Relaxed structures from a DFT study of HfCp(NMe2)3 adsorbed on Ge(100)-(2×1), with one H on each dimer atom

They can include metastable forms and reference structures, such as a clean host or a free molecule. Learned potentials proposed many of the starting structures, and made any amorphous part.

A slab (C11Ge56H47HfN3), relaxed in r2SCAN+rVV10 with the first 32 atoms held:
118
Lattice="11.3135 0 0 0 11.3135 0 0 0 35" pbc="T T F"
H 3.677 0.849 5.007
H 9.331 0.846 5
H 4.808 1.98 5.007
H 10.467 1.982 5
H 0.846 3.674 5
H 6.505 3.677 5.007
H 1.982 4.811 5
H 7.637 4.808 5.007
H 3.674 6.503 5
H 9.334 6.505 5.007
H 4.811 7.639 5
H 10.465 7.637 5.007
H 0.849 9.334 5.007
H 6.503 9.331 5
H 1.98 10.465 5.007
H 7.639 10.467 5
Ge 2.828 0 5.937
Ge 8.485 0 5.937
Ge 0 2.828 5.937
Ge 5.657 2.828 5.937
Ge 2.828 5.657 5.937
Ge 8.485 5.657 5.937
Ge 0 8.485 5.937
Ge 5.657 8.485 5.937
Ge 1.414 1.414 7.352
Ge 7.071 1.414 7.352
Ge 4.243 4.243 7.352
Ge 9.899 4.243 7.352
Ge 1.414 7.071 7.352
Ge 7.071 7.071 7.352
Ge 4.243 9.899 7.352
Ge 9.899 9.899 7.352
Ge 11.29 0.021 8.759
Ge 2.807 2.849 8.758
Ge 8.506 2.803 8.755
Ge 0.02 5.638 8.758
Ge 5.634 5.681 8.758
Ge 2.848 8.464 8.756
Ge 8.462 8.509 8.759
Ge 5.682 11.292 8.759
Ge 4.247 1.415 10.083
Ge 7.07 4.24 10.077
Ge 9.897 7.074 10.086
Ge 1.412 9.897 10.086
Ge 1.411 4.242 10.249
Ge 9.888 1.406 10.254
Ge 4.245 7.08 10.251
Ge 7.074 9.904 10.26
Ge 5.66 2.831 11.445
Ge 8.484 5.65 11.438
Ge 2.838 11.306 11.44
Ge 11.303 8.494 11.454
Ge 8.48 0 11.738
Ge 11.303 2.822 11.698
Ge 2.829 5.662 11.697
Ge 5.66 8.494 11.718
Ge 1.489 1.327 12.971
Ge 6.976 1.504 13.022
Ge 4.324 4.175 12.987
Ge 9.81 4.312 12.994
Ge 7.152 6.982 12.992
Ge 1.335 7.151 12.986
Ge 9.98 9.816 13.04
Ge 4.169 9.992 13.019
Ge 3.325 2.326 14.226
Ge 10.8 6.163 14.242
Ge 5.096 0.569 14.282
Ge 7.941 3.375 14.269
Ge 6.177 5.137 14.264
Ge 9.028 7.91 14.256
Ge 2.304 9.004 14.252
Ge 0.558 10.785 14.263
H 8.836 0.561 15.616
H 2.905 2.734 15.646
H 5.443 0.246 15.748
H 8.323 3.016 15.715
H 5.8 5.527 15.704
H 11.174 5.79 15.688
H 8.644 8.2 15.715
H 2.663 8.599 15.691
H 0.245 11.189 15.713
H 7.746 10.499 15.838
H 6.054 9.086 16.153
C 8.554 11.061 16.307
H 9.43 10.398 16.38
H 5.215 2.756 16.734
C 5.861 9.077 17.216
H 3.801 9.905 17.341
H 3.188 1.367 17.456
H 9.459 1.932 17.452
N 8.165 0.265 17.597
H 6.695 2.595 17.691
C 5.605 2.576 17.751
C 4.665 9.495 17.842
C 9.236 1.091 18.128
H 7.753 8.258 18.062
H 10.17 0.518 18.238
C 6.752 8.633 18.222
N 5.136 1.313 18.293
C 3.696 1.317 18.432
H 5.28 3.423 18.372
Hf 6.469 11.127 18.665
H 3.346 0.423 18.949
H 3.359 2.189 19.011
H 8.967 1.499 19.102
C 4.812 9.307 19.234
C 6.102 8.773 19.471
H 4.078 9.541 19.992
H 6.517 8.524 20.436
H 8.612 10.241 20.442
N 7.075 0.365 20.527
H 5.696 1.878 20.946
C 8.163 10.95 21.146
C 6.501 1.331 21.436
H 8.965 0.316 21.473
H 7.255 2.058 21.774
H 7.835 10.382 22.031
H 6.093 0.851 22.34

A slab (C11Ge56H47HfN3), relaxed in r2SCAN+rVV10 with the first 32 atoms held:
118
Lattice="11.3135 0 0 0 11.3135 0 0 0 35" pbc="T T F"
H 3.677 0.849 5.007
H 9.331 0.846 5
H 4.808 1.98 5.007
H 10.467 1.982 5
H 0.846 3.674 5
H 6.505 3.677 5.007
H 1.982 4.811 5
H 7.637 4.808 5.007
H 3.674 6.503 5
H 9.334 6.505 5.007
H 4.811 7.639 5
H 10.465 7.637 5.007
H 0.849 9.334 5.007
H 6.503 9.331 5
H 1.98 10.465 5.007
H 7.639 10.467 5
Ge 2.828 0 5.937
Ge 8.485 0 5.937
Ge 0 2.828 5.937
Ge 5.657 2.828 5.937
Ge 2.828 5.657 5.937
Ge 8.485 5.657 5.937
Ge 0 8.485 5.937
Ge 5.657 8.485 5.937
Ge 1.414 1.414 7.352
Ge 7.071 1.414 7.352
Ge 4.243 4.243 7.352
Ge 9.899 4.243 7.352
Ge 1.414 7.071 7.352
Ge 7.071 7.071 7.352
Ge 4.243 9.899 7.352
Ge 9.899 9.899 7.352
Ge 11.292 0.021 8.76
Ge 8.512 2.802 8.754
Ge 2.805 2.851 8.758
Ge 0.022 5.634 8.757
Ge 5.634 5.679 8.758
Ge 2.847 8.466 8.757
Ge 8.464 8.508 8.759
Ge 5.678 11.292 8.757
Ge 4.24 1.413 10.082
Ge 7.075 4.237 10.073
Ge 9.902 7.071 10.083
Ge 1.413 9.9 10.091
Ge 4.237 7.075 10.25
Ge 9.9 1.413 10.258
Ge 1.41 4.24 10.255
Ge 7.071 9.902 10.252
Ge 5.663 2.824 11.435
Ge 8.488 5.649 11.433
Ge 2.825 0.006 11.451
Ge 0.001 8.481 11.452
Ge 8.485 0 11.717
Ge 0.001 2.824 11.722
Ge 2.822 5.661 11.709
Ge 5.649 8.493 11.705
Ge 1.492 1.327 13.021
Ge 6.984 1.495 13.007
Ge 4.325 4.16 12.975
Ge 9.815 4.325 13.004
Ge 7.144 6.984 12.97
Ge 1.332 7.153 13.017
Ge 9.983 9.817 13.007
Ge 4.159 9.988 13.005
Ge 7.937 3.376 14.25
Ge 6.173 5.136 14.239
Ge 8.997 7.942 14.235
Ge 5.122 0.536 14.274
Ge 3.368 2.313 14.252
Ge 10.773 6.187 14.269
Ge 2.302 9.02 14.27
Ge 0.525 10.774 14.284
H 5.501 0.162 15.717
H 3.03 2.756 15.683
H 8.29 3.025 15.704
H 5.797 5.516 15.682
H 11.132 5.807 15.717
H 8.559 8.288 15.667
H 2.704 8.647 15.708
H 0.114 11.127 15.726
H 0.39 2.232 15.788
H 8.696 0.558 16.239
H 2.108 0.669 16.747
C 0.064 2.438 16.822
H 10.316 2.681 16.791
H 10.444 9.007 16.814
H 0.611 3.336 17.148
H 0.712 8.266 17.055
C 8.512 0.403 17.293
H 8.308 9.506 17.451
C 11.1 8.571 17.569
C 1.741 1.011 17.729
N 0.32 1.321 17.697
H 10.621 7.647 17.936
C 8.316 10.473 17.929
H 2.334 1.894 18.007
H 8.556 2.476 18.127
C 8.445 1.414 18.287
H 1.959 0.22 18.452
N 0.063 9.51 18.633
Hf 10.516 0.053 18.849
H 2.011 8.761 18.985
C 8.131 10.71 19.313
C 8.199 0.791 19.532
C 1.071 8.965 19.524
H 0.746 8.012 19.97
H 7.959 9.953 20.065
H 0.984 2.293 20.208
H 1.292 9.662 20.333
H 8.105 1.292 20.484
N 11.185 0.588 20.693
C 0.633 1.752 21.087
H 10.13 10.289 21.541
H 1.508 1.471 21.692
H 0.031 2.445 21.696
C 10.695 11.176 21.845
H 10.036 0.481 22.476
H 0.208 10.827 22.481
